Sn substituted at the Ta position in non-crystalline Ta4N5, mean value over the sites sampled / PBEsol on r²SCAN geometries (remark: not checked against measurements; a learned potential made the glass; sites were chosen for an easy hop of the host's atom) / energy barrier for hopping into an adjacent Ta vacancy 0.85 eV
dissociation of adsorbed Ta(CH3)3 into adsorbed Ta(CH3)2 and CH3 on the Al-terminated Al3Ta(110) surface / r²SCAN+rVV10//rev-vdW-DF2 (remark: this method puts whole depositions too far uphill) / energy of reaction with all species adsorbed separately 0.26 eV
Mg on Ru's site in amorphous Ru50Ta50, mean over sites / r2SCAN meta-GGA (remark: this method missed its lab check; a learned potential made the glass; only 1 site gave a value; sites were chosen for an easy hop of the host's atom) / ΔQ relative to Ru self-diffusion (ΔEm − Eb, vacancy mechanism, Eb > 0 for attraction) -0.68 eV
4H-SiC (P63mc), substitutional Ni on the Si site (Ni_Si), 4H polytype, charge +1, spin 1/2, on the hexagonal site of Si, about Cs symmetry, nucleus: Ni with 4 C at 1.92 to 1.94 Å, part of the defect and with the most spin / r²SCAN on HSE06 geometries (remark: not checked against measurements) / nickel-61 quadrupolar coupling constant CQ -37.0 MHz
Mo(NH3)(CO)2 adsorbed on the Mo/N-terminated (001) surface of β-Mo2N / rev-vdW-DF2 (remark: the surface itself rearranges) / net charge of the adsorbed species by Bader analysis -1.31 e / work function shift on adsorption at 1 adsorbate per 1.08 nm² -0.94 eV / largest harmonic frequency of the adsorbed species 3459 cm-1
freestanding (001)-oriented tetragonal Hf0.5Zr0.5O2 (P42/nmc) thin film with a thickness of 6 cation layers, indexing cell 3.6 × 3.6 × 5.2 Å, alternate-plane Hf/Zr order, adsorbate per face: 1 O as peroxide per 26 Å² / HSE06 on r²SCAN+rVV10 geometries (remark: not checked against measurements; the k-mesh can miss a band edge) / ionization energy averaged over both surfaces 8.25 eV / EA (average of both surfaces) 2.92 eV / calculated Eg (counting any surface states) 5.3 eV
corundum (Al2O3) / rev-vdW-DF2 (remark: not checked against measurements) / harmonic-phonon reaction enthalpy for formation from solid Al and O2 gas (298 K, 1 bar) -3.187 eV per atom
amorphous phase of In-Ga-Zn-O with 1:3:2 cation stoichiometry, Ga atom (bonded to 4 O; 2.37 Å from the defect) at an O vacancy holding two H (charge +2; as one H on metal and a hydroxyl; the missing O was bonded to 2 In and 1 Ga; nearest metals Ga at 1.9 Å, In at 2.1 Å, In at 2.2 Å, Ga at 3.2 Å and Ga at 3.2 Å) / r2SCAN meta-GGA (remark: such values missed their lab check; a learned potential made the glass) / nuclear quadrupole coupling constant C_Q of ⁷¹Ga -19.4 MHz / electric field gradient asymmetry parameter 0.38
lone Al atom on a substrate-free pristine hexagonal bilayer SiO2 membrane, transition-state structure for through-plane migration across the sheet / r²SCAN+rVV10 / distortion energy of the sheet 0.18 eV
surface reaction COOH_ads → CO2_ads + H_ads on NiSi(010) terminated by both Ni and Si atoms (axis convention b < a < c) / harmonic transition-state theory on r²SCAN+rVV10//rev-vdW-DF2 (remark: the same calculation in rev-vdW-DF2 missed its lab check on barriers) / log10 k_fwd (s⁻¹) at 200 °C 8.7 / log10 k_fwd (s⁻¹) at 300 °C 9.4 / log10 k_fwd (s⁻¹) at 400 °C 10.0 / lg(k_rev/s⁻¹) at 300 °C, site-normalised, unit coverages 2.8
amorphous TiO2 surface with an OH density of 4.1 nm⁻², reaction butanal → butanal* (bound by its C and its O), supercell area 1.46 nm², p_gas = 10 Pa / transition-state theory on HSE06-D3(BJ)//r²SCAN+rVV10 (remark: r2SCAN+rVV10 missed its lab check on sticking probabilities; one patch of a glass that a learned potential made; the product can fall back, so it assumes a further step that takes 1 s; with estimated vibrations) / log10 of the net turnover frequency in s⁻¹ at 150 °C, neglecting competing reactions -7.0 / log10 of the net turnover frequency in s⁻¹ at 250 °C, neglecting competing reactions -8.2 / log10 of the net turnover frequency in s⁻¹ at 350 °C, neglecting competing reactions -9.2 / log10 of the net turnover frequency in s⁻¹ at 450 °C, neglecting competing reactions -9.9
SiHF3* on the Ni-terminated δ-Ni2Si(100) surface (axes b < a < c) / detailed balance with unit sticking on r²SCAN+rVV10//rev-vdW-DF2 (remark: the same calculation in rev-vdW-DF2 missed its lab check on binding energies; some starts fell apart, so it may be short-lived) / log10(kd/s⁻¹) for desorption at 200 °C 2.2 / log10(kd/s⁻¹) for desorption at 300 °C 4.6 / log10(kd/s⁻¹) for desorption at 400 °C 6.3
amorphous SiO2 with 4.1 OH per nm², band of the bend of OH bonded to Si (mixed with the Si-O stretch of OH bonded to Si; motion of the slab's own bonds; one mode per cell) at the reacting site after the step O-H* + Si2Cl6 → O-Si(SiCl3)Cl2* + HCl (SiCl3 = trichlorosilyl), 1.5 nm² cell / r²SCAN+rVV10 (remark: one small patch, and a learned potential made the glass; the product may have lower forms) / contrib. of named motion to band 42 %
orthorhombic PtSi (Pnma), after r2SCAN structural relaxation, unit cell with b < a < c / HSE06 hybrid DFT (remark: the lattice has imaginary phonons at 295 K in one or more functionals) / average carrier speed at the Fermi level 9.41 ×10⁵ m/s
amorphous phase of In-Ga-Zn-O with 5:1:6 cation stoichiometry, In atom (neighbours O at 2.11, 2.16, 2.18, 2.23, 2.31 and 2.36 Å; nearest metal Zn at 2.95 Å; 4.38 Å from the defect) at an O vacancy (charge +1; the missing O was bonded to 1 In, 1 Ga and 1 Zn; nearest metals Ga at 1.8 Å, Zn at 2.1 Å, In at 2.4 Å, Zn at 3.3 Å and Zn at 3.8 Å) / LAK on r²SCAN geometries (remark: a learned potential made the glass; it may ionize in a larger cell; this form is never the stable one in HSE06) / integrated s spin density within the atom's PAW sphere 0.002 electrons / np↑ − np↓ within the atomic PAW sphere 0.001 electrons / d-orbital spin population in the atom's PAW sphere 0.000 electrons
vapor-phase elimination of atomic I from SiHClI2 to give SiHClI / PBE0-D3(BJ)//ωB97X-D3(BJ) (remark: not checked against measurements) / bond dissociation energy at 0 K 3.02 eV